Simulation summary

Compound	Case	Functional	Remark	Total energy minus that of the polar structure [meV per 5-atom cell]
In2S3 analogue of monolayer α-In2Se3	at -2% biaxial strain, in a form with sixfold metals and the middle anion centred (AbCaB), on the polar form's lattice	HSE06 on r2SCAN+rVV10 geometries	not checked against measurements	43.56